DFT results

compound & case & functional & remark & result \\
\hline
α-cristobalite SiO$_2$(101) with 4.9 Q3 silanols (single Si-OH) per nm² & reaction O-MoCl4* + BEt3 → O-MoEtCl3* + BEt2Cl (ligand swap with a co-reactant; following O-H* + MoCl5 → O-MoCl4* + HCl; the grafted Mo is bonded to one O of the surface), lateral cell area of 1.63 nm² & HSE06-D3(BJ)//r²SCAN+rVV10 with a ωB97M-V cluster correction & not checked against measurements & adsorption energy of the reactant before it reacts (negative values mean binding) -0.44 eV; reaction energy with both reactants and products at infinite separation -0.30 eV; pre-desorption reaction energy, from separated reactants to adsorbed products -0.46 eV; energy cost of desorbing the gaseous product from the surface 0.17 eV \\
AlN(10-10) with full OH coverage of the surface Al sites and full H coverage of the surface N sites (one per site) & reaction O-H* + Hf(NMe2)4 → O-Hf(NMe2)3* + HNMe2 (first ligand exchange), lateral cell area of 0.93 nm² & HSE06-D3(BJ)//r²SCAN+rVV10 & not checked against measurements & adsorption energy of the reactant before it reacts (negative values mean binding) -1.40 eV; reaction energy with both reactants and products at infinite separation -1.70 eV; reaction energy ΔE, separated reactants → separated products, at the most favorable site found -1.95 eV; pre-desorption reaction energy, from separated reactants to adsorbed products -2.78 eV; energy cost of desorbing the gaseous product from the surface 1.07 eV \\